With r²SCAN, we obtain for Eu3PaO6 (R-3) a volume of 17.0 Å³/atom.